Simulation summary

crystal  system  theory  remark  vacuum-level shift ΔE_vac from the unmodified surface, with the slab-interior potential as reference [eV]
rearranged form of fluorinated α-Al2O3(1-102), with terminal F and bridging F, after adsorbing 4.9 HF per nm²  in-plane supercell area: 1.22 nm2  r2SCAN+rVV10  a rebuilt layer, which a real surface needn't reach  0.14